the reaction HI* → H* + I* on Ru(0001) precovered with 1.9 (MeCp) per nm², 1.59 nm² cell by RPBE//rev-vdW-DF2 (remark: the clean surface's value is doubtful; the clean surface's cell may differ in width) => E_TS(covered) − E_TS(clean), both relative to the gas phase 0.33 eV